DFT results

LaGa6 in P4/nbm, r2SCAN structure by r²SCAN with spin–orbit coupling + Boltzmann transport with a constant mean free path (remark: not checked against measurements) -> [ρ(B) − ρ(0)]/ρ(0) (orbital, B ⊥ J, mean of three axes, Bλ = 100 T nm) 4.1 %, [ρ(B) − ρ(0)]/ρ(0) (orbital, B ⊥ J, mean of three axes, Bλ = 1000 T nm) 97 %, longitudinal orbital MR (three-axis average, field × mean free path = 100 T nm) 0.43 %, longitudinal orbital MR (three-axis average, field × mean free path = 1000 T nm) 5.6 %